First-principles data

* Si2N2O in Cmc21, Ga substituting for Si, 1 in 12: PBE+D3 (remark: doubtful: the moment doesn't fit the electron count, so bands are partly filled on this k-mesh) net spin magnetic moment per cell 0.823 μ_B, largest on-site spin moment 0.180 μ_B
* NaGaH4 in Cmcm, Mg substituting for Na, 1 in 6: DFT (PBEsol) a 6.819 Å, cell parameter along the b axis 6.291 Å, c 6.974 Å